Calculated properties

Crystal & Space group & Theory & Reflectance at 450 nm [%] & Reflectance at 550 nm [%] & Reflectance at 633 nm [%] & Reflectance at 650 nm [%] \\
\hline
orthorhombic Zn$_{6}$Rh & #65 & DFT-r2SCAN & 52 & 49 & 51 & 52 \\
orthorhombic Bi$_{4}$Y$_{3}$La & #65 & r2SCAN+rVV10 & 41 & 40 & 41 & 40 \\
Zr4GeSb & P4/mcc & DFT-r2SCAN & 46 & 50 & 53 & 53 \\
orthorhombic Ru$_{2}$AcB$_{2}$ & #70 & DFT-r2SCAN & 50 & 51 & 47 & 47 \\
Ba3Tl4Sb4 & Immm & r2SCAN+rVV10 & 50 & 49 & 52 & 51 \\
tetragonal AlZnCa$_{4}$ & #123 & DFT-r2SCAN & 45 & 69 & 71 & 71 \\
orthorhombic Au$_{4}$LaGe & #63 & DFT-r2SCAN & 49 & 57 & 58 & 58 \\
tetragonal Ag$_{3}$PdTi$_{8}$ & #123 & DFT-r2SCAN & 59 & 61 & 61 & 61 \\
cubic IrCoHfMg & #216 & DFT-r2SCAN & 42 & 51 & 48 & 49 \\
rhombohedral Rh$_{2}$La$_{3}$ & #167 & DFT-r2SCAN & 47 & 49 & 48 & 49 \\
hexagonal Ir$_{3}$CeB$_{2}$ & #191 & DFT-r2SCAN & 51 & 54 & 56 & 55 \\
orthorhombic PtRh$_{5}$Ta$_{2}$ & #55 & DFT-r2SCAN & 60 & 62 & 59 & 57 \\
tetragonal Al$_{3}$CaGe & #107 & DFT-r2SCAN & 55 & 57 & 54 & 54 \\
Nb2BP & P63/mmc & DFT-r2SCAN & 46 & 46 & 48 & 49 \\
HfTiRu2 & Fm-3m & DFT-r2SCAN & 54 & 56 & 56 & 56 \\
tetragonal Ni$_{9}$TiSi$_{2}$ & #123 & DFT-r2SCAN & 60 & 61 & 68 & 68 \\